Calculated properties

| formula | space group | case | method | result |
|---|---|---|---|---|
| Cu3BiS4 | I-42m | - | DFT (LDA) | near-Fermi-level density of states (DOS, window half-width ≈ 0.2 eV) 0.622 states/eV per atom |
| Au1 Mo1 Zr2 | No. 225 | on the lattice of Ti2MoAu | DFT-PBEsol | near-Fermi-level density of states (DOS, window half-width ≈ 0.2 eV) 0.666 states/eV per atom; Fermi-surface average of vF 4.662 10⁵ m/s |